{"formula": "Mo4Fe2C", "sg": "#227", "xc": "DFT (r2SCAN)", "volume magnetization μ0M [T]": 0.54, "degree of spin polarisation at the Fermi energy [%]": -10}
{"formula": "Hf5Ti", "sg": "#189", "xc": "DFT (r2SCAN)", "ε2 at 0.5 eV excluding the intraband (Drude) term": 20, "ε2 at 0.75 eV excluding the intraband (Drude) term": 38, "ε2 at 1 eV excluding the intraband (Drude) term": 44, "ε2 at 1.25 eV excluding the intraband (Drude) term": 31, "ε2 at 1.5 eV excluding the intraband (Drude) term": 30, "ε2 at 2 eV excluding the intraband (Drude) term": 26}
{"formula": "LaScIn6", "sg": "#123", "xc": "DFT (r2SCAN)", "bare plasma frequency ωpl [eV]": 5.37, "vF,rms [×10⁵ m/s]": 7.31, "resistivity–mean free path product (ρλ) [×10⁻¹⁶ Ω m²]": 13.7, "ħω_p,min [eV]": 5.35, "largest intraband plasma frequency [eV]": 5.41, "figure of merit ρλ along the optimal transport axis [×10⁻¹⁶ Ω m²]": 13.2}
{"formula": "Pb3AlF9·H2O", "sg": "#2", "xc": "DFT (r2SCAN)", "energy above the ground-state hull [meV per atom]": 0.0, "cohesive energy (E_coh) [eV atom⁻¹]": 4.34, "density [g cm⁻³]": 6.73, "E_form (SOC) [eV atom⁻¹]": -2.549}
{"formula": "MgRh3Ga2", "sg": "#164", "xc": "DFT (r2SCAN)", "remark": "metallic, and in good metals electrons carry most of the heat", "bulk/shear modulus ratio": 1.97, "longitudinal wave speed cL [km s⁻¹]": 5.73, "S-wave velocity VS [km s⁻¹]": 3.15, "Debye sound velocity vD [km s⁻¹]": 3.52, "θD [K]": 437, "minimum lattice thermal conductivity κ_min [W/m-K]": 1.2}
{"formula": "K3NaHf2O6", "sg": "#12", "xc": "DFT (r2SCAN)", "energy above the ground-state hull [meV per atom]": 0.0, "cohesive energy (E_coh) [eV atom⁻¹]": 5.56, "density [g cm⁻³]": 5.72, "E_form (SOC) [eV atom⁻¹]": -2.778}
{"formula": "tetradymite (Bi2Te2S)", "sg": "R-3m", "xc": "r2SCAN+rVV10", "me* (DOS) [m0]": 0.13, "effective conduction band density of states (300 K) [cm⁻³]": 1.1e+18, "E_CB2 − E_CB1 [eV]": 0.71, "mh* [m0]": 0.28, "valence band DOS mass [m0]": 0.25, "VB effective density of states at 300 K [cm⁻³]": 3.2e+18}
{"formula": "YAuSi2", "sg": "#63", "xc": "DFT (r2SCAN)", "N(EF) including spin-orbit coupling [per eV per atom]": 0.25}
{"formula": "Ca2Ni21B6", "sg": "Fm-3m", "xc": "DFT (r2SCAN)", "3d-projected electron count per Ni site in the occupied bands": 8.9, "centre of gravity of the occupied Ni 3d states with respect to the Fermi energy [eV]": -2.01, "2p-projected electron count per B site in the occupied bands": 2.9, "centre of gravity of the occupied B 2p states with respect to the Fermi energy [eV]": -4.68}
{"formula": "Sr3Ag4Ga2", "sg": "C2/m", "xc": "DFT (r2SCAN)", "bare plasma frequency ωpl [eV]": 3.08, "vF,rms [×10⁵ m/s]": 4.08, "resistivity–mean free path product (ρλ) [×10⁻¹⁶ Ω m²]": 23.8, "ħω_p,min [eV]": 2.32, "largest intraband plasma frequency [eV]": 3.76, "figure of merit ρλ along the optimal transport axis [×10⁻¹⁶ Ω m²]": 16.9}
{"formula": "SrCeV2O8", "sg": "#119", "xc": "r2SCAN + SOC", "spin-orbit-induced spin splitting in the valence band [meV]": 0.00, "conduction-band spin splitting [meV]": 3}
{"formula": "HfZr2Ru3", "sg": "#123", "xc": "DFT (r2SCAN)", "volume-normalized absorption cross section of a small nanosphere in water (400–700 nm) [μm²/μm³]": 10, "volume-normalized absorption cross section of a small nanosphere in water (700–1350 nm) [μm²/μm³]": 4.7}
{"formula": "CsVOBr4", "sg": "C2", "xc": "r2SCAN+rVV10", "shortest V–O bond length [Å]": 1.56, "shortest V–Br bond length [Å]": 2.41, "shortest Cs–Br bond length [Å]": 3.62}
{"formula": "palladosilicide (dipalladium silicide)", "xc": "DFT (r2SCAN)", "mean ε2 over 800–2500 nm (interband only, no Drude term)": 19}
{"formula": "Tl2GeIBrCl2", "sg": "#107", "xc": "r2SCAN+rVV10", "6s-projected electron count per Tl site in the occupied bands": 2.0, "normalized first moment of the occupied Tl 6s projected density of states about the VBM [eV]": -5.05, "6p-projected electron count per Tl site in the occupied bands": 0.8, "4s-projected electron count per Ge site in the occupied bands": 1.9, "normalized first moment of the occupied Ge 4s projected density of states about the VBM [eV]": -6.92, "4p-projected electron count per Ge site in the occupied bands": 1.7}
{"formula": "Sc3Ir4Sn", "sg": "R-3m", "xc": "DFT (r2SCAN)", "color coordinate L*": 74, "CIELAB a* (+ red, − green)": 0.00, "b* value": 9, "CIELAB chroma C*": 9}